DFT results

1. monoclinic ZrO2, Ru at the Zr position (Ru_Zr), charge 0, spin 1, about C1 symmetry, nucleus: Zr with 7 O at 2.05 to 2.26 Å, 3.17 Å from the atom with the most spin: r²SCAN on HSE06 geometries (remark: not checked against measurements) quadrupole coupling eQVzz/h of ⁹¹Zr -22.2 MHz